Calculated properties

formula	system	method	remark	Maxwellian electron-impact ionization rate coefficient at T_e = 2 eV [m³/s]	Maxwellian electron-impact ionization rate coefficient at T_e = 3 eV [m³/s]	Maxwellian electron-impact ionization rate coefficient at T_e = 5 eV [m³/s]	Maxwellian electron-impact ionization rate coefficient at T_e = 10 eV [m³/s]
gaseous AsCl2(NEt2)	name: dichloro(diethylamino)arsine	binary-encounter-Bethe (BEB) theory on G0W0 levels//ωB97X-D3(BJ)	not checked against measurements	5.7e-16	4.9e-15	3.3e-14	1.7e-13
gaseous GaO	name: gallium monoxide	binary-encounter-Bethe (BEB) theory on G0W0 levels//ωB97X-D3(BJ)	not checked against measurements	1.5e-16	1.2e-15	7.5e-15	3.6e-14
gaseous SiH3(OCH2CF3)	name: (2,2,2-trifluoroethoxy)silane	binary-encounter-Bethe (BEB) theory on G0W0 levels//ωB97X-D3(BJ)	not checked against measurements	9.5e-17	1.1e-15	9.9e-15	6.6e-14
gaseous Mg(EtCp)F	name: (ethylcyclopentadienyl)fluoromagnesium	binary-encounter-Bethe (BEB) theory on G0W0 levels//ωB97X-D3(BJ)	not checked against measurements	6e-16	4.4e-15	2.8e-14	1.4e-13
gaseous SiF(OEt)	name: ethoxofluorosilicon	binary-encounter-Bethe (BEB) theory on G0W0 levels//ωB97X-D3(BJ)	not checked against measurements	1.9e-16	1.7e-15	1.2e-14	7e-14
gaseous As(CF3)2	name: bis(trifluoromethyl)arsenic	binary-encounter-Bethe (BEB) theory on G0W0 levels//ωB97X-D3(BJ)	not checked against measurements	1.1e-16	1.1e-15	9.3e-15	6.2e-14
gaseous BH(NMe3)	name: hydrido(trimethylamine)boron	binary-encounter-Bethe (BEB) theory on G0W0 levels//ωB97X-D3(BJ)	not checked against measurements; a ground state's spin is unsure	2.1e-15	8.5e-15	3.3e-14	1.2e-13
gaseous OsO	name: osmium monoxide	binary-encounter-Bethe (BEB) theory on G0W0 levels//ωB97X-D3(BJ)	not checked against measurements; a ground state's spin is unsure; spin-contaminated; lacks the spin-orbit correction	5.6e-16	3.5e-15	1.7e-14	7.1e-14
gaseous Ge(CF3)	name: (trifluoromethyl)germanium	binary-encounter-Bethe (BEB) theory on G0W0 levels//ωB97X-D3(BJ)	not checked against measurements	3.5e-16	2.1e-15	1.1e-14	5.5e-14
gaseous Al(SH)2	name: bis(sulfanyl)aluminium	binary-encounter-Bethe (BEB) theory on G0W0 levels//ωB97X-D3(BJ)	not checked against measurements	6.6e-16	4.5e-15	2.5e-14	1.1e-13
gaseous Sn(SiH3)2	name: bis(silyl)tin	binary-encounter-Bethe (BEB) theory on G0W0 levels//ωB97X-D3(BJ)	not checked against measurements	1.1e-15	6.6e-15	3.4e-14	1.4e-13
gaseous VH(OEt)3	name: triethoxohydridovanadium	binary-encounter-Bethe (BEB) theory on Hartree-Fock orbitals with an ωB97M-V threshold	not checked against measurements	3.7e-16	3.1e-15	2.3e-14	1.4e-13
gaseous GaMeI	name: iodo(methyl)gallium	binary-encounter-Bethe (BEB) theory on G0W0 levels//ωB97X-D3(BJ)	not checked against measurements	8.2e-16	5.2e-15	2.6e-14	1.1e-13
gaseous HCOCl	name: formyl chloride	binary-encounter-Bethe (BEB) theory on G0W0 levels//ωB97X-D3(BJ)	not checked against measurements	7.7e-17	8.4e-16	6.7e-15	4e-14
gaseous ZnCl(NH2)	name: amidochlorozinc	binary-encounter-Bethe (BEB) theory on G0W0 levels//ωB97X-D3(BJ)	not checked against measurements	2.1e-16	1.8e-15	1.2e-14	6.1e-14
gaseous Al(iBu)3	name: triisobutylaluminium (TIBA)	binary-encounter-Bethe (BEB) theory on G0W0 levels//ωB97X-D3(BJ)	not checked against measurements	9.1e-16	7.8e-15	5.3e-14	2.8e-13
gaseous SbF	name: antimony monofluoride	binary-encounter-Bethe (BEB) theory on G0W0 levels//ωB97X-D3(BJ)	not checked against measurements	3.5e-16	2.1e-15	1.1e-14	4.7e-14
gaseous Hf(MeCp)Me	name: methyl(methylcyclopentadienyl)hafnium	binary-encounter-Bethe (BEB) theory on G0W0 levels//ωB97X-D3(BJ)	not checked against measurements; spin-contaminated	3e-15	1.3e-14	5.6e-14	2.2e-13
gaseous Si(O)HBr	name: bromohydridooxosilicon	binary-encounter-Bethe (BEB) theory on G0W0 levels//ωB97X-D3(BJ)	not checked against measurements	1.5e-16	1.5e-15	1.1e-14	6.1e-14
gaseous ZnEt2(NCMe)	name: (acetonitrile)diethylzinc	binary-encounter-Bethe (BEB) theory on G0W0 levels//ωB97X-D3(BJ)	not checked against measurements	7.6e-16	5.2e-15	3.1e-14	1.6e-13
gaseous Mo(C2Me2)(CO)5	name: (2-butyne)pentacarbonylmolybdenum	binary-encounter-Bethe (BEB) theory on G0W0 levels//ωB97X-D3(BJ)	not checked against measurements	1.5e-15	8.6e-15	4.5e-14	2.2e-13
gaseous BF2(NH3)	name: amminedifluoroboron	binary-encounter-Bethe (BEB) theory on G0W0 levels//ωB97X-D3(BJ)	not checked against measurements	4e-16	1.9e-15	9.3e-15	4.5e-14
gaseous Mg(iPr)Cl	name: chloro(isopropyl)magnesium	binary-encounter-Bethe (BEB) theory on G0W0 levels//ωB97X-D3(BJ)	not checked against measurements	4.9e-16	3.8e-15	2.4e-14	1.2e-13
gaseous ZnEt(NH2)	name: amido(ethyl)zinc	binary-encounter-Bethe (BEB) theory on G0W0 levels//ωB97X-D3(BJ)	not checked against measurements	3.6e-16	2.7e-15	1.6e-14	8.2e-14
gaseous HfCl4(C2H4)	name: tetrachloro(ethylene)hafnium	binary-encounter-Bethe (BEB) theory on G0W0 levels//ωB97X-D3(BJ)	not checked against measurements	3.8e-16	3.9e-15	2.9e-14	1.6e-13
gaseous TaCl4(OiPr)	name: tetrachloro(isopropoxo)tantalum	binary-encounter-Bethe (BEB) theory on G0W0 levels//ωB97X-D3(BJ)	not checked against measurements	4.7e-16	4.7e-15	3.5e-14	1.9e-13
gaseous Zn(allyl)Cl	name: (allyl)chlorozinc	binary-encounter-Bethe (BEB) theory on G0W0 levels//ωB97X-D3(BJ)	not checked against measurements	3.7e-16	3e-15	1.9e-14	9.9e-14
gaseous ZrCl4(NH3)	name: amminetetrachlorozirconium	binary-encounter-Bethe (BEB) theory on G0W0 levels//ωB97X-D3(BJ)	not checked against measurements	4e-16	4e-15	2.8e-14	1.5e-13
gaseous WCl5(OEt)	name: pentachloro(ethoxo)tungsten	binary-encounter-Bethe (BEB) theory on G0W0 levels//ωB97X-D3(BJ)	not checked against measurements	5.8e-16	5.4e-15	3.9e-14	2.1e-13
gaseous SbCl2(OiPr)	name: dichloro(isopropoxo)antimony	binary-encounter-Bethe (BEB) theory on Hartree-Fock orbitals with an ωB97M-V threshold	not checked against measurements	3e-16	2.9e-15	2.2e-14	1.2e-13
gaseous BH2(OEt)	name: ethoxyborane	binary-encounter-Bethe (BEB) theory on G0W0 levels//ωB97X-D3(BJ)	not checked against measurements	1.1e-16	1.2e-15	9.8e-15	6e-14
gaseous Mo(cod)(CO)	name: carbonyl(1,5-cyclooctadiene)molybdenum	binary-encounter-Bethe (BEB) theory on G0W0 levels//ωB97X-D3(BJ)	not checked against measurements	2.8e-15	1.4e-14	6.4e-14	2.7e-13